1. c-BN, cobalt substituting for boron (Co_{B}), charge +1, spin 1/2, about Cs symmetry, nucleus: Co with 4 N at 1.74 to 1.75 Å, part of the defect and with the most spin: hybrid DFT (HSE06) (remark: not checked against measurements) cobalt-59 electric quadrupole coupling constant eQV_zz/h -114 MHz, quadrupolar asymmetry parameter η_Q 0.66